Computed values

a mean-field microkinetic model on optB88-vdW//rev-vdW-DF2 (worse than guessing on published processes) predicts that thermal atomic layer deposition of ruthenium from Ru(acac)2(CO)2 and HCOOH on the Ru(0001) surface (doses: 10 Pa for 2 s then 100 Pa for 10 s, with 5 s purges, acac: acetylacetonate) (remark: this model missed its lab check; the model has no sink for the precursor's carbon, so any that stays limits growth; no growth of Ru, with solid C favoured; that may be false, as this functional puts deposition too far uphill) has a net Ru loading per cycle at T = 100 °C of 0.00 atoms/nm² and a net Ru loading per cycle at T = 200 °C of 0.00 atoms/nm².